Task: estimate the RPBE at r2SCAN's lattice result for a B–Ca defect pair (B_Al–Ca_Al) in AlN (charge state -1, Cs symmetry).
Answer: minimum B-N bond distance at the defect site 1.461 Å